La5Lu3Hf8O28 (lanthanum lutetium hafnium oxide) (space group C2, monoclinic) was studied in r²SCANh, where its formation energy equals -3.85 eV per atom. Na4SiS4 (space group P-421c) was studied in r²SCANh, where its calculated band gap Eg equals 4.05 eV.